[PBE] GeZnSnO4 [Pmma], on the lattice of CdZnSnO4: average nearest-neighbour interatomic distance = 2.061 Å, ⟨d⟩ from the Ge site to its 6 NNs = 2.348 Å